Calculated properties

| Formula | System | Method | Remark | ¹⁷O quadrupole coupling C_Q (eQV_zz/h) [MHz] |
|---|---|---|---|---|
| InGaZnO<sub>4</sub> in the amorphous phase | O atom (bonded to 1 In, 2 Ga and 1 Zn; 2.75 Å from the defect) at interstitial H (charge -1; as H on metal; nearest metals Ga at 1.7 Å, Zn at 1.7 Å, Ga at 3.0 Å, In at 3.3 Å and Ga at 3.4 Å) | HSE06 on r²SCAN geometries | such values missed their lab check; a learned potential made the glass; the structure isn't a minimum in HSE06; usually not the lowest form at this charge | -3.23 |